{"formula": "wurtzite AlN", "sg": "P63mc", "case": "Se on N's site, charge 0, spin 1/2, about Cs symmetry, nucleus: Al with 4 N at 1.88 to 1.92 Å, 3.27 Å from the atom with the most spin", "xc": "r²SCAN on HSE06 geometries", "remark": "the isotropic part lacks core polarization", "²⁷Al isotropic hyperfine coupling constant [MHz]": 47.7, "²⁷Al anisotropic hyperfine constant b (A∥ = a + 2b) [MHz]": 1.37}
{"formula": "diamond-cubic germanium", "case": "substitutional Pt atom, at the measured lattice, charge +1, spin 1/2, about C3v symmetry, nucleus: Ge with 1 Pt at 2.41 Å and 3 Ge at 2.46 Å, 2.41 Å from the atom with the most spin", "xc": "r²SCAN on HSE06 geometries", "remark": "sensitive to the k-mesh; rough, as it's sensitive to the k-mesh; the isotropic part lacks core polarization", "a_iso(⁷³Ge) [MHz]": -65.0, "⁷³Ge dipolar hyperfine constant T (A∥ = a_iso + 2T) [MHz]": -9.32}